Computed values

| compound | space group | system | method | remark | result |
|---|---|---|---|---|---|
| Ga₃In₄Sb₇ | I4̄m2 | neutral indium monovacancy (V(In)) (site 2 of 2), 28-atom cell, chemical potentials of the pure elements | PBEsol | - | formation energy 2.11 eV |
| NiRu₂Mo | P4/mmm | - | GAM | - | density of states within about 0.4 eV of the Fermi level 0.912 states/eV per atom |
| Sn₃AgPd₅ | P6₃/mcm | - | MACE-MPA-0 (machine-learned potential) | - | elastic constant C44 15.14 GPa; Poisson's ratio (Hill average) 0.398; longitudinal speed of sound in a polycrystal 3.758 km/s; transverse speed of sound in a polycrystal 1.550 km/s; elastic Debye temperature 200.2 K |
| PbNiTh | F4̄3m | - | HSE06 | - | calculated band gap 0.52 eV |
| NiAu5 | C2/m | (100) surface, 17.5 Å film | r2SCAN | - | mean distance to the nearest neighbour 2.692 Å; distance between the film's outermost nuclei 16.15 Å; shortest distance between two atoms 2.625 Å |
| B₃P₂As | P3m1 | neutral phosphorus monovacancy (V(P)) (site 1 of 2), 24-atom cell, chemical potentials of the pure elements | MACE-MPA-0 (machine-learned potential) | - | formation energy 3.86 eV |
| Al₁₀Ba₇ | R3̄m | germanium dopant on an aluminum site (Ge(Al)) (site 2 of 3), 1 in every 20 substituted | PET-OMAD-S (machine-learned potential) | - | substitution energy -0.81 eV |
| TiZr₂S₃Se₃ | R3 | - | r²SCAN+D3(BJ) | - | onset of strong absorption (10 per μm) 1.317 eV; reflectance at 589 nm 45.18 %; refractive index at 589 nm 3.348; extinction coefficient at 589 nm 2.350; refractive index at 193 nm 1.668; extinction coefficient at 193 nm 1.855 |
| beryllium diphosphide(001) surface | P4₁2₁2 | film thickness 12.7 Å | MGGAC | - | electron affinity 3.94 eV |
| RhTeBr | P3m1 | sheet, 3 layers | HISS | doubtful | electron affinity 3.86 eV |
| Ti2Nb4Ni9 | Cm | - | r²SCAN+rVV10 | - | volume 13.0 Å³/atom |
| Ti4AlGeC2 | P-6m2 | Sb substituting for Ge, 1 in 4 | r2SCAN | - | substitution energy 0.51 eV |
| TiNiAg | I4mm | (110) surface, 11.2 Å film | PBEsol | - | surface energy 1.79 J/m2 |
| MgTe | Fm-3m | - | vdW-DF-cx | - | bulk modulus 49 GPa |
| Cu₄Zr₄Si₃GeAs₄ | I4̄2m | - | PBEsol | - | volume 15.9 Å³/atom |
| CdI2-type silicon(IV) sulfide | - | iron dopant on a silicon site (Fe(Si)), 1 in every 9 substituted | rVV10 | doubtful | calculated widest gap near the Fermi level 0.636 eV |